Simulation summary

* ReAl (space group P4/nmm): r2SCAN meta-GGA enthalpy of formation -0.36 eV atom⁻¹